Computed values

| Compound | Space group | System | Theory | Result |
|---|---|---|---|---|
| SrGeO3 | Pm-3m | temperature: 300 | Boltzmann equation in PET-MAD (on a structure that the potential relaxed and DFT didn't) | cutoff MFP giving half of the total lattice thermal conductivity at 300 K by the BTE with a machine-learned force field 13.2 nm |
| In(NH3)(NH2)F2 | Cm | - | HSE06+D3 | computed minimum direct energy gap 4.61 eV; calculated density 3.31 g cm⁻³; energy relative to the most stable decomposition products 26 meV per atom |
| NiMnSc2O6 | R3 | - | a switching path (energies and Berry phases in r2SCAN+U) | ideal polarisation reversal field 79.8 MV/cm |
| Cd4BeS5 | I-4 | - | HSE | computed minimum direct energy gap 2.59 eV; calculated density 4.53 g cm⁻³; energy relative to the most stable decomposition products 31 meV per atom |